Computed values

reaction Ru(CO)$_{3}$(N$_{2}$)(g) + e⁻ → Ru(CO)$_{2}$(N$_{2}$)⁻(g) + CO(g) | r²SCAN-D4//ωB97X-D3(BJ) (remark: not checked against measurements) | E$_{th}$ (thermochemical, 0 K): 0.10 eV
the gas-phase dissociative ionization e⁻ + Fe(CO)3(N2) → Fe(CO)3⁺ + N2 + 2 e⁻ | B2GP-PLYP-D3(BJ)//ωB97X-D3(BJ) (remark: not checked against measurements; spin-contaminated) | E$_{th}$ (thermochemical, 0 K): 7.67 eV